DFT results

FeNiO4Sc (Imma, no. 74)
functional: PBE
volume per atom: 11.1 Å^3/atom